Calculated properties

[HSE06] Al2SeS, sheet, +1.5% biaxial strain in its plane: computed smallest direct gap = 3.479 eV
[HSE06@PBE] Mo4S6SeTe in #6, [010]–[001] shear strain: +1.5%: computed smallest direct gap = 1.647 eV
[PBE+D3] CdHgBr2I2 in #115, +1% [110] uniaxial strain, lateral dimensions fixed: computed smallest direct gap = 1.184 eV
[PBE] ordered Hf0.5Ti0.5O2 in #12, (001) biaxial strain, ε = +3%: computed smallest direct gap = 3.216 eV